{"formula": "the reaction AlH2(EtCp)* → AlH(EtCp)* + H* on Al-terminated Ni2Al3(10-11)", "xc": "rev-vdW-DF2", "Al-H distance in the transition state (breaking bond) [Å]": 2.56, "magnitude of the transition state's imaginary frequency (rigid slab) [cm-1]": 33, "net Bader charge on the adsorbate in the transition state [e]": -1.31, "zero-point correction to the forward barrier [eV]": 0.03}
{"formula": "reaction AlH(MeCp)* → Al(MeCp)* + H* on Al-terminated D023-ZrAl3(110)", "xc": "rev-vdW-DF2", "Al-H distance in the transition state (breaking bond) [Å]": 2.45, "magnitude of the transition state's imaginary frequency (rigid slab) [cm-1]": 121, "net Bader charge on the adsorbate in the transition state [e]": -0.67, "zero-point correction to the forward barrier [eV]": -0.02}
{"formula": "the reaction AlH(CH3)2* → Al(CH3)2* + H* on Al/Ir-terminated IrAl(110) precovered with 15.6 Ir per nm²", "case": "1.02 nm² cell", "xc": "rev-vdW-DF2", "Al-H distance in the transition state (breaking bond) [Å]": 2.85, "magnitude of the transition state's imaginary frequency (rigid slab) [cm-1]": 450, "net Bader charge on the adsorbate in the transition state [e]": 1.09, "zero-point correction to the forward barrier [eV]": -0.06}
{"formula": "H atom transfer from adsorbed AlH(CH3) to the Al-terminated NiAl(100) surface, leaving Al(CH3)*", "xc": "rev-vdW-DF2", "Al-H distance in the transition state (breaking bond) [Å]": 2.79, "magnitude of the transition state's imaginary frequency (rigid slab) [cm-1]": 494, "net Bader charge on the adsorbate in the transition state [e]": -0.51, "zero-point correction to the forward barrier [eV]": -0.06}
{"formula": "the reaction AlH3(N(CH3)3)* → AlH2(N(CH3)3)* + H* on Al-terminated RuAl(100) precovered with 2.5 (EtCp) per nm²", "case": "1.61 nm² cell", "xc": "rev-vdW-DF2", "remark": "the layer rearranges into a higher form than its reference, and a lower one may exist; the search may have missed a lower arrangement of the layer", "Al-H distance in the transition state (breaking bond) [Å]": 2.19, "magnitude of the transition state's imaginary frequency (rigid slab) [cm-1]": 997, "net Bader charge on the adsorbate in the transition state [e]": -1.00, "zero-point correction to the forward barrier [eV]": -0.07}
{"formula": "the reaction AlHCl* → AlCl* + H* on Al/Cu-terminated η2-CuAl(001) (axes b < c < a)", "xc": "rev-vdW-DF2", "Al-H distance in the transition state (breaking bond) [Å]": 2.67, "magnitude of the transition state's imaginary frequency (rigid slab) [cm-1]": 375, "net Bader charge on the adsorbate in the transition state [e]": -0.55, "zero-point correction to the forward barrier [eV]": -0.06}